When the gas-phase reaction ZnMe(OMe) → ZnHMe + HCHO is calculated with r²SCAN-D4//PBE0-D3(BJ) (remark: not checked against measurements), the reaction enthalpy at 298 K is 131.6 kJ/mol.

We ran ωB97M(2)//PBE0-D3(BJ) on the gas-phase reaction CH3CHCO → CH3CH + CO (remark: not checked against measurements) and found that its reaction enthalpy at 298 K is 307.0 kJ/mol.